Compound & Symmetry & Functional & Remark & Heat of formation [eV/atom] \\
\hline
NbSn$_3$Se$_7$Te & P3m1, trigonal & r2SCAN+D3(BJ) & - & -0.30 \\
SnSTe & Cm, monoclinic & rVV10 & - & -0.20 \\
Cd$_5$SSe$_3$Te & I4mm, tetragonal & mBEEF & doubtful: it includes the strain energy of another functional's geometry & -0.45 \\
AlSn & P-6m2, hexagonal & MS-PBEl & - & 0.12 \\